DFT results

Q: What does bond-order (force field) give for Cd3SeTe2 (C222, no. 21) (remark: doubtful: it relaxed to a cell whose proportions differ from the given one's by over 8%)?
A: The V/N is 28.3 Å3/atom.

Task: estimate the MACE-MPA-0+D3(BJ) (machine-learned potential) result for ZrNI (R-3m) (-1% biaxial strain in the (0001) plane).
Answer: V/N 20.6 Å3/atom

Task: estimate the PET-OMat-S (machine-learned potential) result for Mg3PCl3 (Pm-3m, no. 221).
Answer: V/N 20.6 Å3/atom

Q: What does DFT-PBE give for Hg6ZnSeTe6 (R3m, no. 160)?
A: The V/N is 35.0 Å3/atom.

Q: What does DFT-PBEsol give for Al2AsP (Imm2)?
A: The V/N is 17.1 Å3/atom.

Task: estimate the DFT-PBEsol result for Al3AgSn (Cm) (at 5 GPa).
Answer: V/N 17.5 Å3/atom

Q: What does PBEsol+D3 give for GaBNP (P-6m2) (+1.6% uniaxial strain along [11-20])?
A: The V/N is 14.8 Å3/atom.

Task: estimate the MEAM (force field) result for MnFe5Co (Cm, no. 8).
Answer: V/N 11.7 Å3/atom